Calculations on a neutral Au-on-La antisite in La2Pd3AuGa4 [P-4m2] (30-atom cell, from the pure elements) with r²SCAN yield an energy of formation of 3.31 eV.
With N12, we obtain for a neutral indium vacancy (site 2 of 2) in TlIn4I5 [C2/m] (30 atoms per supercell, pure elements as reference) (remark: doubtful: it includes the strain energy of another functional's geometry) an energy of formation of 0.35 eV.
With SevenNet-0 (machine-learned potential), we obtain for a neutral indium vacancy (6-fold site) in CuIn4MnSe8 [R3m] (28 atoms per supercell, pure elements as reference) an energy of formation of 2.50 eV.
Calculations on a neutral tin vacancy (site 3 of 5) in Mg3Sn5O8 [Pm] (32 atoms per supercell, pure elements as reference) with HSE06+D3(BJ) (remark: doubtful: it includes the strain energy of another functional's geometry) yield an energy of formation of 2.36 eV.
With HSE06, we obtain for neutral carbon at an interstitial site in BaPdCuSb2 [P4/nmm] (30 atoms per supercell, pure elements as reference) (remark: doubtful: it includes the strain energy of another functional's geometry) an energy of formation of 3.46 eV.
With MACE-MPA-0 (machine-learned potential), we obtain for a neutral zinc self-interstitial in MgZn3O4 [Cc] (32 atoms per supercell, pure elements as reference) an energy of formation of 3.77 eV.
With PBEsol, we obtain for a neutral rhodium vacancy in ScRh3B [Pm-3m] (35 atoms per supercell, pure elements as reference) an energy of formation of 1.26 eV.
With GAM, we obtain for a neutral indium vacancy (next to 1 In and 3 Te) in InGaSTe [Pm] (32 atoms per supercell, pure elements as reference) (remark: doubtful: it includes the strain energy of another functional's geometry) an energy of formation of 0.98 eV.
Calculations on a neutral zinc vacancy in Pt2CuZn [R-3m] (36 atoms per supercell, pure elements as reference) with BEEF-vdW (remark: doubtful: it includes the strain energy of another functional's geometry) yield an energy of formation of 0.58 eV.
Calculations on a neutral silicon vacancy (site 4 of 7) in Sn2Ge3Si7 [Pm] (24 atoms per supercell, pure elements as reference) with PET-OMat-S (machine-learned potential) yield an energy of formation of 2.02 eV.
Calculations on a neutral platinum vacancy (site 2 of 3) in Pt5Sn [Cmmm] (tin-rich, 36 atoms/cell) with r2SCAN+SOC (remark: doubtful: it includes the strain energy of another functional's geometry) yield an energy of formation of 0.56 eV.
Calculations on a neutral calcium vacancy in CaCu2Zn3 [P6/mmm] (36 atoms per supercell, pure elements as reference) with PET-MAD-S 1.6 (machine-learned potential) yield an energy of formation of 2.78 eV.
Calculations on neutral hydrogen at an interstitial site in NbMnAu2 [P4/mmm] (32 atoms per supercell, pure elements as reference) with PBEsol yield an energy of formation of -0.20 eV.
Calculations on a neutral Si-on-Pt antisite in Ca2PtSi [R3m] (28-atom cell, from the pure elements) with r²SCAN (remark: doubtful) yield an energy of formation of 1.48 eV.
Calculations on a neutral cadmium vacancy in CsLiCdO2 [C2/m] (30 atoms per supercell, pure elements as reference) with PBEsol yield an energy of formation of 3.87 eV.
Calculations on a neutral zirconium vacancy in ZrTiSi [P31m] (27 atoms per supercell, pure elements as reference) with HSE06 (remark: doubtful: it includes the strain energy of another functional's geometry) yield an energy of formation of 5.09 eV.
With PBEsol, we obtain for a neutral copper vacancy (next to 6 Al and 6 Cu) in Pt2Cu3Al2 [R3m] (28 atoms per supercell, pure elements as reference) an energy of formation of 1.09 eV.
With PBEsol, we obtain for neutral hydrogen at an interstitial site in Sn3GeSi10 [Cm] (42 atoms per supercell, pure elements as reference) an energy of formation of 0.51 eV.
With HSE06, we obtain for a neutral aluminum vacancy in Sr2HfAlO6 [Fm-3m] (40 atoms per supercell, pure elements as reference) (remark: doubtful: it includes the strain energy of another functional's geometry) an energy of formation of 16.12 eV.
Calculations on a neutral oxygen vacancy in SnGeSiO6 [P312] (27 atoms per supercell, pure elements as reference) with BLYP+D3(BJ) (remark: doubtful: it includes the strain energy of another functional's geometry) yield an energy of formation of 4.22 eV.
Calculations on a neutral aluminum self-interstitial in La2CuAl3 [P6_3/mmc] (36 atoms per supercell, pure elements as reference) with PBEsol yield an energy of formation of 1.65 eV.
With PBEsol, we obtain for a neutral oxygen vacancy (site 5 of 5) in Al2Ge2O7 [P2_1/m] (44 atoms per supercell, pure elements as reference) an energy of formation of 3.92 eV.
Calculations on a neutral silicon-on-gallium antisite in Ta5GaSi2 [I4/mcm] (32 atoms per supercell, pure elements as reference) with SCAN+rVV10 (remark: doubtful: it includes the strain energy of another functional's geometry) yield an energy of formation of -0.41 eV.
Calculations on a neutral phosphorus-on-gallium antisite (site 4 of 5) in Ga5AlPSb5 [P1] (24 atoms per supercell, pure elements as reference) with PET-OMat-S (machine-learned potential) yield an energy of formation of 1.67 eV.